DFT results

Compound, System, Functional, Result
InCr3O4Cl4, "sheet, +0.75% biaxial strain in its plane", GGA-PBE, total magnetic moment per atom 0.75 μB/atom
Cl6LuY, "2D slab, +1.5% biaxial strain in its plane", HSE06@PBE, electron affinity χ 2.46 eV